HSE06 (partly with r2SCAN force constants) + T-matrix and Boltzmann transport run on Si, Mn(Si), charge q = 0, 2S = 3, n_def = 1×10²⁰ cm⁻³, T = 300 K, BTE-RTA (remark: the same calculation in r2SCAN missed its lab check; leaves out scattering by the defect's spin or reorientation; rough, as its electronic state depends on the k-points) finished: phonon frequency f_50 at 50% of the accumulated κph = 3.8 THz, phonon MFP Λ at κ_cum/κL = 50% = 71 nm
r²SCAN run on amorphous In-Ga-Zn-O (In:Ga:Zn = 1:2:1), In atom (bonded to 6 O; 3.00 Å from the defect) at interstitial H (charge +1; as a hydroxyl; nearest metals Ga at 2.4 Å, In at 2.6 Å, In at 2.7 Å, In at 2.9 Å and In at 3.0 Å) (remark: not checked against measurements; a learned potential made the glass; without the cell's charged background, about 0.2 eV higher per unit of positive charge; with the core hole its sign may differ) finished: initial-state In 1s core-level binding energy shift relative to the In average in the defect-free film = -0.20 eV, In 1s binding energy shift without final-state effects, relative to the same atom in the absence of the defect = -0.03 eV